DFT results

According to HSE06+D3, Br4Sb4Se3Te (#156) has a bulk modulus of 16 GPa.

According to rVV10, Cl4OOsTl (#12) has a bulk modulus of 38 GPa.

At the PBEsol level, CaCdHP (#186) shows a bulk modulus of 56 GPa.

At the MACE-MPA-0 (machine-learned potential) level, GaBiO4 (gallium bismuth oxide) (#65) shows a bulk modulus of 150 GPa.

According to MACE-MPA-0 (machine-learned potential), Ti4TaN4 (I4/m) has a bulk modulus of 238 GPa.

According to PET-OMat-S (machine-learned potential), intermetallic PdPt3Au2Zn2 (#107) has a bulk modulus of 169 GPa.

According to rVV10, HgSe2Te (#12) has a bulk modulus of 32 GPa.

At the PET-OMAD-S+D3(BJ) (machine-learned potential) level, Ag2In2SeTe3 (#5) shows a bulk modulus of 47 GPa.

According to EAM (force field), intermetallic Ag5Cu4 (#164) has a bulk modulus of 131 GPa.

At the HSE06 level, ClHYb (#129) shows a bulk modulus of 42 GPa.

According to PBEsol, CoPd4Ni3 (P3m1) has a bulk modulus of 211 GPa.

According to EAM (force field), intermetallic Fe3CoNi12 (#123) has a bulk modulus of 165 GPa.

At the PET-OMAD-S (machine-learned potential) level, SSc3SeTe (#15) shows a bulk modulus of 85 GPa.

At the r²SCAN level, BaGaAlSe4 (barium gallium aluminum selenide) (#125) shows a bulk modulus of 30 GPa.

At the r²SCAN level, CoSSeTi3Zr3 (#174) shows a bulk modulus of 144 GPa.

According to MACE-MPA-0 (machine-learned potential), ZnIn2SnN4 (zinc indium tin nitride) (#25) has a bulk modulus of 124 GPa.

At the MACE-MPA-0 (machine-learned potential) level, intermetallic TaV2Pt (#40) shows a bulk modulus of 224 GPa.

At the HSE06 level, Ba2SSr4Te5 (#2) shows a bulk modulus of 34 GPa.

At the SevenNet-0 (machine-learned potential) level, Al5AsNPSb2 (#8) shows a bulk modulus of 68 GPa.

According to HSE06, Mg6NiO8 (Fm-3m) has a bulk modulus of 156 GPa.

According to MACE-MPA-0 (machine-learned potential), intermetallic Ta2Ti3WMo10 (#47) has a bulk modulus of 246 GPa.

According to PBEsol, intermetallic Ir8Pt (#139) has a bulk modulus of 374 GPa.

At the Stillinger-Weber (force field) level, Cd5SSe4 (#119) shows a bulk modulus of 55 GPa.

According to PBEsol, As2In2ORb2 (#12) has a bulk modulus of 28 GPa.

According to MACE-MPA-0 (machine-learned potential), RbS2Sb (#2) has a bulk modulus of 14 GPa.

According to r2SCAN+rVV10, MnPtSSe3 (#6) has a bulk modulus of 38 GPa.

According to SevenNet-0 (machine-learned potential), intermetallic Co5Pd3 (#38) has a bulk modulus of 162 GPa.

According to PBEsol, TiNb2Si6 (titanium niobium silicide) (#21) has a bulk modulus of 177 GPa.

At the HSE06 level, Sc4GeN3 (P63/mmc) shows a bulk modulus of 163 GPa.

At the PET-MAD-S 1.6 (machine-learned potential) level, Ge5N8Zr (#82) (remark: doubtful: the cell is unstable against strain in DFT) shows a bulk modulus of 180 GPa.

According to r²SCAN, AgAlSe2 (P-4m2) has a bulk modulus of 60 GPa.

According to HSE06, Al5AsGaP5 (#1) has a bulk modulus of 88 GPa.